Compound & Space group & Case & measured & Functional & Remark & γ_surf [J/m2] \\
\hline
monoclinic Mg2Ga2Al3 & No. 12 & (010) surface plane, d_slab = 10.1 Å & - & r²SCAN & - & 1.00 \\
Ti6In2O & Fm-3m & (111) surface, 19.1 Å film & - & HISS & doubtful: it includes the strain energy of another functional's geometry & 2.26 \\
rhombohedral Y4C2Te & No. 166 & (11-20) surface plane, d_slab = 7.4 Å & - & HSE06 & doubtful: it includes the strain energy of another functional's geometry & 0.97 \\
trigonal RbNaHgF6 & No. 149 & (11-20) surface plane, d_slab = 8.8 Å & - & r2SCAN+SOC & - & 0.25 \\
monoclinic Au2Ag7Ga2 & No. 12 & (110) surface plane, d_slab = 13.9 Å & - & HSE06 & doubtful: it includes the strain energy of another functional's geometry & 0.71 \\
SrPt2In3 & Cmcm & (110) surface, 6.7 Å film & - & HSE06 & doubtful: it includes the strain energy of another functional's geometry & 0.71 \\
hexagonal Co3Ag & No. 187 & (11-20) surface plane, d_slab = 3.9 Å & - & MACE-MPA-0 (machine-learned potential) & - & 1.74 \\
orthorhombic CoNi2 & No. 71 & (001) surface plane, d_slab = 7.3 Å & - & MACE-MPA-0 (machine-learned potential) & - & 2.64 \\
orthorhombic Al2GaPAs2 & No. 44 & (010) surface plane, d_slab = 5.9 Å & - & revTPSS & doubtful: it includes the strain energy of another functional's geometry & 0.84 \\
monoclinic V6Mo2Mn & No. 12 & (001) surface plane, d_slab = 18.9 Å & - & PBEsol & - & 3.34 \\
CdZnTe2 & Pmc21 & (110) surface, 3.8 Å film & - & r²SCAN & - & 0.23 \\
Na4UO5 & I4/m & (001) surface, 6.9 Å film & - & N12 & - & 0.48 \\
Au4Cu & I4/mmm & (001) surface, 9.7 Å film & Cu0.2Au0.8 (alloy): mean surface energy = 1.14 J/m² (1123 K) & HSE06 & doubtful: it includes the strain energy of another functional's geometry & 0.94 \\
CoSn2 & I4/mcm & (101) surface, 10.2 Å film & - & r2SCAN+rVV10 & doubtful: it includes the strain energy of another functional's geometry & 1.03 \\
orthorhombic In3AsS2 & No. 71 & (001) surface plane, d_slab = 11.9 Å & - & HSE06 & doubtful: it includes the strain energy of another functional's geometry & 0.45 \\
monoclinic NiAuSn4 & No. 14 & (010) surface plane, d_slab = 12.7 Å & - & r²SCAN & - & 0.53 \\
orthorhombic ordered In0.6Al0.4P0.6As0.4 & No. 44 & (100) surface plane, d_slab = 8.2 Å & - & r²SCAN & - & 0.73 \\
tetragonal CaAlSi & No. 109 & (100) surface plane, d_slab = 4.2 Å & - & SevenNet-0 (machine-learned potential) & - & 0.77 \\
SrSeO4 & I41/a & (001) surface, 12.1 Å film & - & MACE-MPA-0 (machine-learned potential) & - & 0.43 \\
CaBi2O4 & C2/m & (001) surface, 12.2 Å film & - & PBEsol & - & 0.25 \\
monoclinic Fe2Ir & No. 12 & (001) surface plane, d_slab = 17.5 Å & - & PBEsol & - & 2.97 \\
tetragonal NbVO5 & No. 129 & (100) surface plane, d_slab = 6.8 Å & - & SevenNet-l3i5+D3(BJ) (machine-learned potential) & - & 0.64 \\
cubic sodium hydride & No. 225 & (001) surface plane, d_slab = 14.3 Å & - & r²SCAN & - & 0.26 \\
monoclinic CaLa2ZrO6 & No. 14 & (010) surface plane, d_slab = 6.0 Å & - & MACE-MPA-0 (machine-learned potential) & - & 0.88 \\